- monoclinic HfO2 (space group P21/c), Tc on Hf's site, net spin 0 μB at charge +3 and 1 μB at charge +2: r2SCAN meta-GGA (remark: the host also self-traps holes; such barriers missed their lab check, and real ones can be far lower) classical capture barrier from the configuration-coordinate curves (hole capture at charge +2) 0.16 eV, Marcus capture barrier (hole capture at charge +2) 0.16 eV